Computed values

HSE06 hybrid DFT predicts that the tetragonal Al2ScSi(100) surface (I-4m2, #119) (5.8 Å film) has an average DOS within approximately ±0.2 eV of the Fermi level of 0.485 states/eV per atom.

vdW-DF gives the (110) surface of FeIr2Ni8 (C2/m) (3.4 Å film) an average DOS within approximately ±0.2 eV of the Fermi level of 1.725 states/eV per atom, a DOS spin polarization near E_F of -35.95 % and a maximum local spin moment of 2.884 μB.

r2SCAN+rVV10 gives the tetragonal Ni4TiP2(001) surface (P4_2/mnm, #136) (5.3 Å film) an average DOS within approximately ±0.2 eV of the Fermi level of 0.953 states/eV per atom.

DFT-LDA predicts that a (10-10) slab of Al3Pd2RhHf3 (about 12 Å thick (on the ordered crystal's own axes)) has an average DOS within approximately ±0.2 eV of the Fermi level of 0.782 states/eV per atom.

r2SCAN meta-GGA gives the (110) surface of YSc4 (I4/mmm) (4.7 Å film) an average DOS within approximately ±0.2 eV of the Fermi level of 2.979 states/eV per atom.

DFT (PBEsol) gives the orthorhombic Ga5Co2La(010) surface (Immm, #71) (6.8 Å film) an average DOS within approximately ±0.2 eV of the Fermi level of 0.478 states/eV per atom.

DFT (PBEsol) gives the rhombohedral NiCoRhIr(11-20) surface (R3m, #160) (7.9 Å film) an average DOS within approximately ±0.2 eV of the Fermi level of 1.627 states/eV per atom, a DOS spin polarization near E_F of -25.95 % and a maximum local spin moment of 1.917 μB.

DFT (PBEsol) gives the tetragonal AuNb3(110) surface (P4/mmm, #123) (4.8 Å film) (remark: doubtful) an average DOS within approximately ±0.2 eV of the Fermi level of 1.149 states/eV per atom.

HSEsol gives the orthorhombic Zn2AuCa(010) surface (Cmcm, #63) (9.9 Å film) (remark: doubtful) an average DOS within approximately ±0.2 eV of the Fermi level of 0.480 states/eV per atom.

DFT-LDA predicts that the hexagonal SnY2C(11-20) surface (P6_3/mmc, #194) (7.2 Å film) (remark: doubtful) has an average DOS within approximately ±0.2 eV of the Fermi level of 0.502 states/eV per atom.

HSE06 hybrid DFT gives a (100) film of CaCu9Cd2 (about 8 Å thick, with Hg for the outermost Cd) an average DOS within approximately ±0.2 eV of the Fermi level of 0.297 states/eV per atom.

DFT (PBEsol) predicts that the rhombohedral HgMnSe2(11-20) surface (R-3m, #166) (10.0 Å film) has an average DOS within approximately ±0.2 eV of the Fermi level of 0.466 states/eV per atom, a DOS spin polarization near E_F of 22.08 % and a maximum local spin moment of 2.645 μB.